Simulation summary

Cs2CaICl3 [Immm] | PET-MAD-S 1.6 (machine-learned potential) | mean atomic volume: 41.1 Å3/atom
Rh4Ni2In2BC [I4/mmm] | PBEsol | mean atomic volume: 12.8 Å3/atom